{"compound": "Sn4PbMgSe6", "space_group": "C2/m", "method": "DFT-r2SCAN", "mean distance between the magnesium site and the 6 closest atoms [Å]": 2.812}
{"compound": "GeSb4S7", "space_group": "P-3m1", "system": "+0.75% biaxial strain in the (0001) plane", "method": "r2SCAN+rVV10", "remark": "doubtful", "hole eff. mass (directional harmonic avg.) [mₑ]": 0.396}
{"compound": "NbHfO4", "space_group": "P-421m", "method": "DFT-r2SCAN", "a-axis lattice constant [Å]": 4.810, "c-axis lattice parameter [Å]": 6.305, "mass density [g/cm^3]": 7.638, "average nearest-neighbor distance [Å]": 2.042}
{"compound": "HgSnBi2", "space_group": "P42/mmc", "method": "DFT (LDA)", "remark": "doubtful: it includes the strain energy of another functional's geometry", "heat of formation [eV/atom]": 0.15}
{"compound": "PtBa4SI2", "space_group": "P2/m", "method": "mBEEF", "remark": "doubtful: it includes the strain energy of another functional's geometry", "heat of formation [eV/atom]": -1.68}
{"compound": "LaNiAl", "space_group": "C2/m", "system": "+3.38% shear strain between [010] and [100]", "method": "SevenNet-l3i5 (machine-learned potential)", "E_strain [meV per atom]": 2.629, "shear stress [GPa]": 1.183}
{"compound": "AgS2TaO7", "space_group": "Cmcm", "system": "+1.6% biaxial strain in the (100) plane, other dimensions held", "method": "rev-vdW-DF2", "remark": "doubtful", "CBM effective mass [mₑ]": 2.30}
{"compound": "C12H10N2Te2", "space_group": "P1", "system": "at 4.5 GPa", "method": "DFT (LDA)", "volume per atom [Å³ per atom]": 9.2}
{"compound": "TiNi5Co", "space_group": "I4mm", "method": "DFT (LDA)", "remark": "doubtful: it includes the strain energy of another functional's geometry", "heat of formation [eV/atom]": -0.04}
{"compound": "Al2SSe2", "space_group": "Immm", "method": "DFT-r2SCAN", "CBM effective mass [mₑ]": 1.04}
{"compound": "PdCo6Ge4", "space_group": "P3m1", "method": "HSE12", "density of states within about 0.4 eV of the Fermi energy [states/eV per atom]": 0.262, "spin polarisation of the electronic states near the Fermi level [%]": -13.47, "maximum spin magnetic moment on a single atom [μB]": 2.137}
{"compound": "Sn3V2Se10", "space_group": "P-3m1", "system": "at 2 GPa", "method": "HSE06+D3(BJ)", "calculated energy gap [eV]": 0.00}
{"compound": "SnGe5SeTe5", "space_group": "Cm", "system": "+3% uniaxial strain along [001], other dimensions held", "method": "DFT-HSE06", "calculated energy gap [eV]": 0.64}
{"compound": "Cr3HfC2N2", "space_group": "C2/m", "method": "rMS-RPBEl", "density of states within about 0.2 eV of the Fermi energy [states/eV per atom]": 0.383}
{"compound": "TiZnCu2S2Se2", "space_group": "Fmm2", "method": "CAM-B3LYP", "calculated lowest direct bandgap [eV]": 4.372}
{"compound": "Al2Mo5", "space_group": "R-3m", "method": "EAM (force field)", "G_VRH [GPa]": 69.34, "VRH Young's modulus [GPa]": 182.0, "stiffness matrix element C11 [GPa]": 259.9, "stiffness matrix element C12 [GPa]": 118.4, "stiffness matrix element C13 [GPa]": 110.8, "stiffness matrix element C33 [GPa]": 255.8}
{"compound": "CuInSb", "space_group": "F-43m", "method": "DFT-r2SCAN", "Hill-averaged Poisson ratio": 0.412, "speed of sound (longitudinal, polycrystalline) [km/s]": 3.481, "speed of sound (shear waves, polycrystal) [km/s]": 1.345, "elastic Debye temperature θD [K]": 161.6}
{"compound": "Cd4Y", "space_group": "Pmma", "method": "DFT-PBEsol", "remark": "without LO-TO splitting", "highest optical phonon frequency at Γ [1/cm]": 172}
{"compound": "LaIrAs", "space_group": "I41md", "system": "-3% uniaxial strain along [100]", "method": "DFT-r2SCAN", "E_strain [meV per atom]": 4.997, "tension-positive uniaxial stress [GPa]": -2.562}
{"compound": "AlCo2Mn", "space_group": "Pm-3m", "expt.": "AlCo2Mn (B2, Pm-3m): saturation moment per atom = 0.72 μB (film, 298 K, Brillouin light scattering)", "method": "DFT-r2SCAN", "net magnetization [Bohr magnetons per atom]": 1.16}
{"compound": "Si3Se4", "space_group": "C2/m", "method": "DFT-PBEsol", "density of states within about 0.2 eV of the Fermi energy [states/eV per atom]": 0.295}
{"compound": "FeRhCaP2", "space_group": "I-4m2", "method": "PBEsol+DMFT", "long-time d-shell moment in the paramagnet (maximum over sites) [μB]": 0.414, "maximum instantaneous local moment of a d shell [μB]": 1.740, "quasiparticle mass enhancement": 1.351}
{"compound": "Na2ZrTeO6", "space_group": "R-3", "method": "DFT-HSE06", "calculated energy gap [eV]": 4.72}
{"compound": "Ge3ZrO8", "space_group": "P-42m", "method": "evGW@r2SCAN", "calculated energy gap [eV]": 4.13}
{"compound": "C12H12S4", "space_group": "P21/c", "system": "at 0.5 GPa", "method": "MS0", "calculated lowest direct bandgap [eV]": 1.918}
{"compound": "Lu3Ta2N5O2", "space_group": "I4/mmm", "method": "DFT-PBEsol", "heat of formation [eV/atom]": -1.80}
{"compound": "RhPdIn2", "space_group": "P4/mmm", "system": "started as P4/mmm (form 1)", "method": "vdW-DF-cx", "remark": "doubtful: it includes the strain energy of another functional's geometry", "heat of formation [eV/atom]": -0.46}
{"compound": "Sn4SSe2Te", "space_group": "P4/mmm", "method": "MACE-MPA-0 (machine-learned potential)", "volume per atom [Å³ per atom]": 28.4}
{"compound": "NiIr8", "space_group": "I4/mmm", "system": "+0.75% uniaxial strain along [100]", "method": "HSEsol+SOC", "calculated energy gap [eV]": 0.00}
{"compound": "Pt3Ti2S3Se7", "space_group": "P3m1", "system": "at 4 GPa", "method": "GFN1-xTB (tight binding)", "density of states within about 0.4 eV of the Fermi energy [states/eV per atom]": 0.961}
{"compound": "Ni6AlS2", "space_group": "I4mm", "method": "PET-OMat-S (machine-learned potential)", "stiffness matrix element C44 [GPa]": 68.63, "Hill-averaged Poisson ratio": 0.305, "speed of sound (longitudinal, polycrystalline) [km/s]": 5.866, "speed of sound (shear waves, polycrystal) [km/s]": 3.106, "elastic Debye temperature θD [K]": 446.7}
{"compound": "AlLiCu4", "space_group": "C2/m", "system": "+2% uniaxial strain along [001]", "method": "DFT-r2SCAN", "largest Li–ligand distance in the first coordination shell [Å]": 2.675, "average lateral strain [%]": -0.834}